1. KLiTa$_2$O$_6$ [Fm$\bar{3}$m]: PBEsol K$_0$ 207 GPa
2. Ca$_2$Sn$_3$O$_8$ [C2/m], -2% uniaxial strain parallel to [010]: r2SCAN (remark: without LO-TO splitting) top zone-centre optical mode 636 cm^-1
3. CdInGaSe$_2$Te$_2$ [C2], -2.4% uniaxial strain parallel to [001]: r2SCAN (remark: without LO-TO splitting) top zone-centre optical mode 236 cm^-1
4. CuInZrSe$_3$ [P2$_1$/m]: r2SCAN average of the 8 shortest interatomic distances from the Cu site 2.682 Å
5. Ta4W5 [P-3m1]: EAM (force field) (remark: without LO-TO splitting) top zone-centre optical mode 187 cm^-1
6. NiCrF$_6$ [R$\bar{3}$], same cell size and shape as NiMoF$_6$: MACE-MPA-0 (machine-learned potential) (remark: without LO-TO splitting) top zone-centre optical mode 549 cm^-1
7. ScAlN$_2$ [P$\bar{4}$m2]: PBEsol volume 12.3 Å³/atom
8. NaOsF$_6$ [R$\bar{3}$m]: r2SCAN+D3(BJ) m$_h$* (harmonic average over directions) 4.605 m_e, maximum local spin moment 1.667 μ_B
9. Ca$_2$VO$_3$ [Immm]: r2SCAN+D3(BJ) (remark: doubtful) m$_h$* (harmonic average over directions) 4.797 m_e
10. Cs2RbInF6 [No. 148]: r2SCAN (remark: without LO-TO splitting) top zone-centre optical mode 495 cm^-1
11. Ti$_6$NbMoGe$_4$ [C2/m]: r2SCAN DOS near E$_F$ (about ±0.4 eV) 0.691 states/eV per atom
12. TaTiCN [Pmn2$_1$]: r2SCAN formation energy per atom -1.16 eV atom⁻¹
13. Ba2Ca2SiGeS8 [Pm]: GAM calculated band gap 2.82 eV
14. MnPtNi$_2$N [P4/mmm]: LDA DOS near E$_F$ (about ±0.4 eV) 1.032 states/eV per atom, maximum local spin moment 2.609 μ_B
15. La2PtNiN [No. 123]: PET-OMat-S (machine-learned potential) volume 19.8 Å³/atom
16. TaWMo$_2$As$_4$ [Amm2]: LDA formation energy per atom -0.30 eV atom⁻¹
17. YP$_2$ [P6/mmm]: LDA (remark: without LO-TO splitting) top zone-centre optical mode 215 cm^-1
18. InGa$_2$Al$_2$As$_5$ [I$\bar{4}$m2], -1.5% uniaxial strain parallel to [110]: PBEsol lowest zone-centre optic mode frequency (negative when imaginary) 48.37 cm^-1
19. TaNb$_3$CN [Cm]: PBEsol DOS near E$_F$ (about ±0.2 eV) 0.626 states/eV per atom, direction-averaged Drude plasma frequency 4.594 eV, (ρλ)_avg over directions 10.39 10⁻¹⁶ Ω m²
20. BaAgGa$_6$ [P4/mmm]: PET-OMat-S (machine-learned potential) Voigt–Reuss–Hill shear modulus 19.99 GPa, Hill-averaged Young's modulus 52.63 GPa, stiffness matrix element C11 73.06 GPa, stiffness matrix element C12 32.32 GPa, stiffness matrix element C13 33.17 GPa, stiffness matrix element C33 88.79 GPa
21. AgCu$_2$Pt [P$\bar{6}$m2]: r2SCAN ρ$_{calc}$ 12.67 g/cm³, mean NN distance 2.678 Å, lattice parameter along the a axis 2.728 Å, lattice parameter c 8.743 Å, average of the 12 shortest interatomic distances from the Pt site 2.694 Å
22. Ba$_2$Ag$_2$S$_2$Se [C2/m], -1.5% isotropic strain within the (001) plane: LDA volume 26.2 Å³/atom
23. In$_2$TeS [Pmn2$_1$], +1.2% uniaxial strain parallel to [001]: PET-OMAD-S (machine-learned potential) volume 27.4 Å³/atom
24. Fe$_4$TiSi$_3$ [P4/mmm]: HSE06 stiffness matrix element C33 554.2 GPa, stiffness matrix element C44 169.1 GPa, Poisson's ratio (Voigt–Reuss–Hill average) 0.228, v$_L$ (polycrystal) 8.648 km/s, aggregate shear-wave velocity V$_S$ 5.135 km/s, Debye temperature Θ$_D$ from the average sound velocity 772.7 K